Compound & Symmetry & Case & Theory & Result & observed \\
\hline
Al4B4N7As & Pm, monoclinic & - & rVV10 & V/N 12.6 Å3/atom & - \\
HfZrTe2Se2 & - & sheet, +1.6% biaxial strain in its plane & PET-MAD-S 1.6 (machine-learned potential) & strain energy 4.690 meV atom⁻¹; mean in-plane 2D stress (positive = tensile) 1.033 N/m & - \\
In2GaAlO6 & R3 & -1.2% biaxial strain in the (0001) plane & GGA-PBEsol & V/N 10.7 Å3/atom & - \\
Li2NiZrO4 & C2/m, monoclinic & uniaxial [010] strain of -1.6% & PW91 & V/N 10.0 Å3/atom & - \\
TiNb2N3 & I4/mmm, tetragonal & - & MACE-MPA-0 (machine-learned potential) & bulk elastic modulus 285 GPa & - \\
Li2Ni3SbO8 & R-3m, rhombohedral & +3% equibiaxial strain in (0001) & GGA-PBEsol & a-axis length 5.954 Å; unit-cell edge length c 14.31 Å; density 4.985 g/cc; mean nearest-neighbour (NN) spacing 1.976 Å; minimum distance from Sb to its nearest neighbors 2.007 Å; longest Sb–X distance (X = first-shell neighbor) 2.007 Å & - \\
LiGdGeO4 & Pnma, orthorhombic & - & PBE+U & a-axis length 11.34 Å; cell parameter along the b axis 6.494 Å; unit-cell edge length c 5.135 Å & - \\
GaN (gallium nitride) & - & - & GGA-PBEsol & calculated lowest direct band-gap energy E_dir 1.901 eV & band gap = 3.4 eV (2H) \\